Calculated properties

Compound; System; Functional; Remark; Result
BaZrO₃ perovskite with 2 Bi on Ba sites and 1 barium vacancy per 8 f.u.; most favorable arrangement found, cell and ions relaxed, space group P4mm, referred to pseudo-cubic axes a ≤ b ≤ c; PBEsol; "not checked against measurements; the cell is polar, so this may be a frozen ferroelectric's response; includes local shifts around the defects"; point-charge polarization with formal ionic charges 27.1 μC/cm2
Ta in place of one N atom in the top plane of the N-terminated ε-TaN(10-11) surface; Ta relaxes off the site; BEEF-vdW on rescaled rev-vdW-DF2 geometries; the same calculation in rev-vdW-DF2 missed its lab check on pure metals; substitution energy E_sub, Ta on N site, μ_Ta = μ(bulk Ta), μ_N = μ(NH₃, gas) − 3/2 μ(H₂) 3.86 eV